First-principles data

Formula, Symmetry, Functional, Remark, Net moment [μB per atom]
Ni2Cu3Al6, Immm, r²SCAN, -, 0.00
MgPdSi, P-62m, r²SCAN, -, 0.00
ZrTaN3, R3c, r²SCAN, -, 0.00
LiAgTe, P4/nmm, r2SCAN+rVV10, -, 0.00
Sc2AlCrO6, R3, r2SCAN+U, -, 0.00
SnBrCl, Amm2, optB86b-vdW, -, 0.00
CaEu(CO3)2, P2_1/m, r²SCAN, the magnetic order is undecided, 0.70
Ni5Zr3Te6, P3, r2SCAN+rVV10, -, 0.00
Mn3Fe, P6_3/mmc, GGA-PBE, -, 0.00
CaMoF6, Fm-3m, r2SCAN+U, -, 0.00
Li2SiO3, Cmc2_1, GGA-PBE, -, 0.00
Y8Fe2As9, C2/m, r²SCAN, -, 0.00